Computed values

Y4RuCu3 (P4/mmm), (110) slab, 12.0-Å-thick slab
functional: r2SCAN+SOC
remark: doubtful: it includes the strain energy of another functional's geometry
surface energy γ: 1.28 J/m2

BaPtBi (P63/mmc), (11-20) slab, 9.4-Å-thick slab
functional: r²SCAN
surface energy γ: 0.64 J/m2